Computed values

Lu4MnS7 (space group Cm) by r2SCAN shifted to the HSE06 gap → refractive index at 589 nm approximately along c* 2.65, refractive index at 589 nm for light polarized at 6° to a 2.72, 589 nm refractive index along an indicatrix axis inclined at 4° to b 2.75
RbBeCmF6 (space group P21/m) by r2SCAN shifted to the HSE06 gap → refractive index at 589 nm for light polarized at 43° to a 1.48, refractive index (589 nm, 20° from c) 1.48, real part of the refractive index for E ∥ b at 589 nm 1.49
La₂YScSe₆ (lanthanum yttrium scandium selenide) (space group P2₁/c) by r2SCAN+rVV10 shifted to the HSE06 gap → refractive index at 589 nm for light polarized at 52° to a 2.90, refractive index (589 nm, 19° from c) 2.91, real part of the refractive index for E ∥ b at 589 nm 3.01
AgCrSe2 (space group P-3m1) by r2SCAN shifted to the HSE06 gap → ordinary refractive index at 589 nm 3.75, refractive index at 589 nm for light polarized along c 3.81
Y₂ZnMnO₆ (yttrium zinc manganese oxide) (space group P2₁/c) by r2SCAN+U shifted to the HSE06 gap → refractive index (589 nm, 15° from c) 2.27, refractive index at 589 nm for light polarized at 20° to a 2.30, real part of the refractive index for E ∥ b at 589 nm 2.32
HgCrTeO₆ (space group C2/c) by r2SCAN shifted to the HSE06 gap → refractive index (589 nm, 22° from c) 2.07, 589 nm refractive index along an indicatrix axis inclined at 23° to b 2.21, refractive index at 589 nm for light polarized at 35° to a 2.23
C₄H₁₀CdN₆OS₂ (space group P2/c) by r2SCAN+rVV10 shifted to the HSE06 gap → real part of the refractive index for E ∥ b at 589 nm 1.68, refractive index (589 nm, 3° from c) 1.83, index of refraction at 589 nm approximately perpendicular to the bc-plane 1.90
Mn₂I₃Cl (space group C2/m) by r2SCAN+U+rVV10 shifted to the HSE06 gap → index of refraction at 589 nm approximately perpendicular to the bc-plane 2.11, refractive index (589 nm, 3° from c) 2.15, real part of the refractive index for E ∥ b at 589 nm 2.17
silver copper sulfide (AgCuS) (space group Pnma) by r2SCAN shifted to the HSE06 gap → na(589 nm) 3.21, real part of the refractive index for E ∥ b at 589 nm 3.65, refractive index at 589 nm for light polarized along c 3.21
C₄H₁₄Na₂O₉S₄ (space group Pc) by r2SCAN+rVV10 shifted to the HSE06 gap → refractive index (589 nm, 33° from c) 1.62, real part of the refractive index for E ∥ b at 589 nm 1.62, refractive index at 589 nm for light polarized at 27° to a 1.69
PbMgBr₄ (lead magnesium bromide) (space group P2/m) by r2SCAN+rVV10 shifted to the HSE06 gap → refractive index at 589 nm for light polarized at 13° to a 2.05, real part of the refractive index for E ∥ b at 589 nm 2.11, refractive index (589 nm, 11° from c) 2.20
LaAl₄Cm₃O₁₂ (space group R32) by r2SCAN shifted to the HSE06 gap → ordinary refractive index at 589 nm 2.05, refractive index at 589 nm for light polarized along c 2.02